Computed values

| compound | symmetry | case | functional | remark | result |
|---|---|---|---|---|---|
| TiRh3 | R-3m, #166 | - | PBEsol+DMFT | - | long-time d-shell moment in the paramagnet (maximum over sites) 0.066 μB; largest unscreened (instantaneous) d-shell local moment 1.556 μB; quasiparticle mass enhancement 1/Z 1.143 |
| TiPt2S3Se3 | Cm, #8 | -2.25% biaxial strain parallel to (001) | HSE06+D3(BJ) | - | calculated E_g^dir 1.144 eV |
| Ni5Ge | Cmmm, #65 | - | SevenNet-l3i5 (machine-learned potential) | - | bulk modulus B_0 195 GPa |
| CdZnHg2SeTe3 | Cm, #8 | - | PET-OMAD-S (machine-learned potential) | - | ΔH_f -0.3 eV atom⁻¹ |
| TiCrN | P4/nmm, #129 | - | RPA@r2SCAN | - | ΔH_f -1.2 eV atom⁻¹ |
| BaTeSe2 | P4mm, #99 | +2% biaxial strain parallel to (001) | LAK | doubtful: the k-points may have missed a band edge, or a crossing of bands | density of electronic states g(E) within roughly 0.2 eV on either side of the Fermi level 0.057 states/eV per atom |
| Mg4Pt3AuGa2 | C2, #5 | +2% biaxial strain parallel to (001) | HSE06 | - | calculated energy band gap 0.0 eV |
| Mg4TeSe3 | P-43m, #215 | - | GLLB-SC | - | calculated energy band gap 4.3 eV |
| Cs2KRbCa4Sb4 | I4mm, #107 | - | PBEsol | - | static relative permittivity 12 |
| Zn2SnSiAs3P | P1 | - | MACE-MPA-0 (machine-learned potential) | - | transverse elastic wave velocity in the polycrystal 2.515 km/s; elastic Debye temperature θ_D 292.6 K |
| CsIn4I5 | I4/m, #87 | - | PBEsol | - | orientationally averaged effective hole mass (harmonic average) 0.572 m0; elastic stiffness constant C11 34.13 GPa; elastic stiffness constant C12 9.14 GPa; elastic stiffness constant C13 3.03 GPa; elastic stiffness constant C33 39.81 GPa |
| K2Li2SnTe4 | Fmm2 | +3.6% biaxial strain in the (001) plane, other dimensions held | HISS | - | calculated energy band gap 2.1 eV |
| ScZr2NbO8 | I-4, #82 | - | r2SCANh | - | calculated energy band gap 4.6 eV |
| W3MoSe8 | P-6m2, #187 | -2.4% biaxial strain parallel to (0001) | PBE0 | - | calculated energy band gap 2.2 eV |
| SnHfO3 | R3m | - | PET-OMAD-S (machine-learned potential) | - | bulk modulus B_0 128 GPa |
| TiZr2S6 | C2/m, #12 | - | r2SCAN+D3(BJ) | - | volume 22 Å^3/atom |